paracostibite (cobalt antimony sulfide), conduction-band electrons | r2SCAN + SOC (remark: The undoped crystal's own electrons and holes change the coefficient by 10 μV/K or more up to 10¹⁸ per cm³ at 600 K and up to 10²⁰ at 900 K, and the second set's often at heavier doping and lower temperature too. Those values hang on the gap, and on giving electrons and holes the same relaxation time. r2SCAN usually makes a gap too narrow. HSE06 gives these bands a gap of 1.32 eV) | Seebeck coefficient (1e+18 cm⁻³ doping, 600 K) -340 μV/K | Seebeck coefficient (1e+19 cm⁻³ doping, 600 K) -512 μV/K | Seebeck coefficient (1e+20 cm⁻³ doping, 600 K) -327 μV/K | Seebeck coefficient (1e+21 cm⁻³ doping, 600 K) -160 μV/K
Ba5Nb4O15 (barium niobium oxide) [No. 164], hole transport | HSE06 + SOC | Seebeck coefficient (1e+18 cm⁻³ doping, 600 K) 809 μV/K | Seebeck coefficient (1e+19 cm⁻³ doping, 600 K) 611 μV/K | Seebeck coefficient (1e+20 cm⁻³ doping, 600 K) 413 μV/K | Seebeck coefficient (1e+21 cm⁻³ doping, 600 K) 214 μV/K
WSb2O6 [No. 2], hole transport | r2SCAN + SOC | Seebeck coefficient (1e+18 cm⁻³ doping, 600 K) 704 μV/K | Seebeck coefficient (1e+19 cm⁻³ doping, 600 K) 506 μV/K | Seebeck coefficient (1e+20 cm⁻³ doping, 600 K) 310 μV/K | Seebeck coefficient (1e+21 cm⁻³ doping, 600 K) 125 μV/K
SiS2-type beryllium chloride, hole transport | r2SCAN + SOC | Seebeck coefficient (1e+18 cm⁻³ doping, 600 K) 778 μV/K | Seebeck coefficient (1e+19 cm⁻³ doping, 600 K) 579 μV/K | Seebeck coefficient (1e+20 cm⁻³ doping, 600 K) 381 μV/K | Seebeck coefficient (1e+21 cm⁻³ doping, 600 K) 186 μV/K
La2MoO6 (lanthanum molybdenum oxide) [No. 121], hole transport | r2SCAN + SOC | Seebeck coefficient (1e+18 cm⁻³ doping, 600 K) 815 μV/K | Seebeck coefficient (1e+19 cm⁻³ doping, 600 K) 617 μV/K | Seebeck coefficient (1e+20 cm⁻³ doping, 600 K) 418 μV/K | Seebeck coefficient (1e+21 cm⁻³ doping, 600 K) 219 μV/K
BeBaSiO4 [No. 8], conduction-band electrons | HSE06 + SOC | Seebeck coefficient (1e+18 cm⁻³ doping, 600 K) -493 μV/K | Seebeck coefficient (1e+19 cm⁻³ doping, 600 K) -297 μV/K | Seebeck coefficient (1e+20 cm⁻³ doping, 600 K) -123 μV/K
alpha-lanthanum sulfide, hole transport | HSE06 + SOC | Seebeck coefficient (1e+18 cm⁻³ doping, 600 K) 679 μV/K | Seebeck coefficient (1e+19 cm⁻³ doping, 600 K) 481 μV/K | Seebeck coefficient (1e+20 cm⁻³ doping, 600 K) 291 μV/K | Seebeck coefficient (1e+21 cm⁻³ doping, 600 K) 123 μV/K
CdAg4Ge2S7 [No. 9], hole transport | r2SCAN + SOC (remark: The undoped crystal's own electrons and holes change the coefficient by 10 μV/K or more up to 10¹⁸ per cm³ at 900 K, and the second set's often at heavier doping and lower temperature too. Those values hang on the gap, and on giving electrons and holes the same relaxation time. r2SCAN usually makes a gap too narrow. HSE06 gives these bands a gap of 1.85 eV) | Seebeck coefficient (1e+18 cm⁻³ doping, 600 K) 676 μV/K | Seebeck coefficient (1e+19 cm⁻³ doping, 600 K) 478 μV/K | Seebeck coefficient (1e+20 cm⁻³ doping, 600 K) 281 μV/K | Seebeck coefficient (1e+21 cm⁻³ doping, 600 K) 98 μV/K
GaScZn3BaO7 [No. 186], hole transport | HSE06 + SOC | Seebeck coefficient (1e+18 cm⁻³ doping, 600 K) 808 μV/K | Seebeck coefficient (1e+19 cm⁻³ doping, 600 K) 610 μV/K | Seebeck coefficient (1e+20 cm⁻³ doping, 600 K) 412 μV/K | Seebeck coefficient (1e+21 cm⁻³ doping, 600 K) 214 μV/K
Li2PtF6 (lithium hexafluoroplatinate(IV)) [No. 136], conduction-band electrons | HSE06 + SOC | Seebeck coefficient (1e+18 cm⁻³ doping, 600 K) -817 μV/K | Seebeck coefficient (1e+19 cm⁻³ doping, 600 K) -619 μV/K | Seebeck coefficient (1e+20 cm⁻³ doping, 600 K) -420 μV/K | Seebeck coefficient (1e+21 cm⁻³ doping, 600 K) -219 μV/K
InSbSe2 [R-3m], holes | HSE06 + SOC | Seebeck coefficient (1e+18 cm⁻³ doping, 600 K) 22 μV/K | Seebeck coefficient (1e+19 cm⁻³ doping, 600 K) 33 μV/K | Seebeck coefficient (1e+20 cm⁻³ doping, 600 K) 107 μV/K | Seebeck coefficient (1e+21 cm⁻³ doping, 600 K) 69 μV/K
YTaO4 [P21/c], holes | r2SCAN + SOC | Seebeck coefficient (1e+18 cm⁻³ doping, 600 K) 836 μV/K | Seebeck coefficient (1e+19 cm⁻³ doping, 600 K) 638 μV/K | Seebeck coefficient (1e+20 cm⁻³ doping, 600 K) 440 μV/K | Seebeck coefficient (1e+21 cm⁻³ doping, 600 K) 249 μV/K